DFT results

Formula	Space group	Theory	Magnetic moment per atom [μB per atom]
cubic Rb2MnI6	No. 225	r²SCAN+rVV10	0.33